r²SCAN run on near-interfacial arsenic vacancy in the Al2O3/In0.5Ga0.5As(110) system, 3.1 Å into the In0.5Ga0.5As from interface 1, the upper (110) face of In0.5Ga0.5As against Al2O3, at a site bonded to 2 Ga + 2 In (remark: one site in one model; one charge is only metastable; includes a wider rearrangement of the stack; not converged with the cell's size; the same calculation in HSE06 missed its lab check) finished: transition level above valence band of In0.5Ga0.5As (0/-1) = 0.56 eV, transition level above valence band of In0.5Ga0.5As (-1/-2) = 0.55 eV, transition level above valence band of In0.5Ga0.5As (-1/-3) = 0.66 eV, transition level above valence band of In0.5Ga0.5As (-2/-3) = 0.77 eV